Computed values

substrate-free film with 6 layers of cations cut parallel to (100) from a theta-phase Al2O3 crystal (C2/m), hkl for a 11.8 × 2.9 × 5.6 Å cell, ε_biax = -2%, bare | r2SCAN+rVV10 (remark: not checked against measurements) | bulk in-plane stress parallel to the 2.85 Å cell axis at the film's strain (negative if compressive): -7.93 GPa | transverse in-plane stress in an equally strained bulk crystal (⊥ to the cell's 2.85 Å side, tension taken as positive): -6.52 GPa | absolute in-plane shear stress of the equally strained bulk along the 2.85 Å lattice vector: 0.00 GPa | longitudinal surface stress along the 2.85 Å edge of the surface cell (negative if compressive): 3.91 N/m | surface stress τ transverse to the 2.85 Å unit-cell edge (τ > 0 tensile): 1.57 N/m | absolute in-plane shear surface stress parallel to the 2.85 Å cell edge: 0.00 N/m